Computed values

At the HISS level, the (110) surface of IrNi3 (P4/mmm) (11.0 Å film) (remark: doubtful: it includes the strain energy of another functional's geometry) shows an E_surf of 0.80 J/m2.

According to hybrid DFT (HSE06), orthorhombic Zr2Ti3C5(010) (#71) (thickness t = 8.9 Å) (remark: doubtful: it includes the strain energy of another functional's geometry) has an E_surf of 1.65 J/m2.

At the HISS level, monoclinic Y2ScIn3Se6(010) (#12) (thickness t = 12.0 Å) (remark: doubtful: it includes the strain energy of another functional's geometry) shows an E_surf of 0.64 J/m2.

At the MACE-MPA-0 (machine-learned potential) level, tetragonal UPS(100) (#129) (thickness t = 3.7 Å) shows an E_surf of 0.82 J/m2.

According to N12, orthorhombic La3Al2Sn2(010) (#71) (thickness t = 11.4 Å) (remark: doubtful: it includes the strain energy of another functional's geometry) has an E_surf of 1.20 J/m2.

According to DFT (r2SCAN), monoclinic Li2TiO3(010) (#15) (thickness t = 8.6 Å) has an E_surf of 2.27 J/m2.

According to hybrid DFT (HSE06), tetragonal BaMg2AuAg(100) (#107) (thickness t = 4.5 Å) (remark: doubtful: it includes the strain energy of another functional's geometry) has an E_surf of 0.65 J/m2.

At the mBEEF level, the (101) surface of LaTi2Ga4 (I4/mmm) (12.7 Å film) (remark: doubtful: it includes the strain energy of another functional's geometry) shows an E_surf of 1.28 J/m2.